Task: estimate the HSE06+D3 result for SiSSe (space group P21/c) (+2% uniaxial strain along [001]).
Answer: calculated smallest direct gap 3.914 eV, median energy of the optical transitions 7.780 eV, energy relative to the unstrained cell 1.413 meV/atom and uniaxial stress, positive in tension 0.905 GPa